DFT results

ordered IrTe0.5S1.5 [Pnma]
functional: r2SCAN+rVV10
mass per unit volume: 8.90 g/cm^3
energy relative to the most stable decomposition products: 49 meV per atom
energy of cohesion: 4.92 eV per atom